rhombohedral RbTlS (R3m) | DFT-r2SCAN | volume 34.4 Å^3/atom
orthorhombic K₂Na₂MgZn₃P₄ (Fmm2), +2% uniaxial strain along [100] | DFT-r2SCAN | ΔE vs. the undeformed cell 2.040 meV per atom | uniaxial stress σ (positive in tension) 1.478 GPa